TM run on tetragonal PtCu (001) surface [I4_1/amd, No. 141], 3.8 Å thick film (remark: doubtful: it includes the strain energy of another functional's geometry) finished: surface formation energy = 2.37 J/m²
r²SCAN run on tetragonal Sr2PtPd3Al4 [P-4m2, No. 115] finished: density of states within about 0.4 eV of the Fermi energy = 0.462 states/eV per atom